Computed values

- benitoite-type BaSi$_{4}$O$_{9}$: r²SCAN0, of the electrons alone, at long wavelengths birefringence 0.022, refractive index 1.620
- Gd$_{3}$CuO$_{6}$ (P$\bar{1}$), temperature: 300: r²SCAN+U (remark: without scattering by spins) lattice thermal conductivity in its best direction at 300 K by the Boltzmann equation in r2SCAN+U 4.00 W/(m K), mean lattice thermal conductivity with one isotope of each element at 300 K by the Boltzmann equation in r2SCAN+U 3.64 W/(m K), lattice thermal conductivity along a at 300 K by the Boltzmann equation in r2SCAN+U 3.88 W/(m K), lattice thermal conductivity along b at 300 K by the Boltzmann equation in r2SCAN+U 3.97 W/(m K), lattice thermal conductivity along c at 300 K by the Boltzmann equation in r2SCAN+U 3.08 W/(m K)
- TiVFe6 (P4/mmm), (101) surface: r2SCAN surface energy 2.62 J/m2
- Ta$_{4}$NbB$_{6}$ (Cmmm): r2SCAN bulk modulus 301 GPa
- fluorosulfuryl azide (N$_{3}$SO$_{2}$F) (Cc): r²SCAN+rVV10 density 2.18 g/cm³, energy above competing phases 343 meV/atom, cohesive energy 3.94 eV/atom
- Ge$_{2}$S$_{3}$ (C2): r²SCAN+D4 bulk modulus 18 GPa
- Na2Ti3O7-type lithium trititanate, (110) slab: r2SCAN surface energy 0.83 J/m2
- Sc$_{3}$Zn$_{11}$ (Immm): r²SCAN, from the optical spectrum plasma energy of the free electrons 4.15 eV